Computed values

| Formula | Case | Functional | Remark | Result |
|---|---|---|---|---|
| SiO2 on (001)-oriented Si0.75Ge0.25 strained to match the silicon lattice | Ge atom (bonded to 3 Si at 2.38 to 2.41 Å and 1 Ge at 2.43 Å; 4.8 Å from the defect's centre; 6.2 Å into the Si0.75Ge0.25 from the interface) at interstitial H (charge -1; 8.7 Å into the Si0.75Ge0.25 from the interface) in a stack | HSE06 ΔSCF | atoms' shifts narrowly missed their lab check; one small model of the interface; the alloy is an ordered stand-in | Ge 2p CLS vs. the same atom with the defect absent -0.39 eV |
| hexagonal lanthana | Hf_La–Ge_La complex, charge +2, atom: Ge with 4 O at 1.76 to 1.81 Å, part of the defect | r2SCAN ΔSCF | such values missed their lab check | Ge 2p core-level shift with respect to Ge_La in the +1 charge state 0.02 eV; initial-state contribution to the Ge 2p core-level shift relative to substitutional Ge on the La site in charge state +1 0.02 eV; final-state component of the Ge 2p CLS (vs. Ge_La with q = +1) 0.00 eV |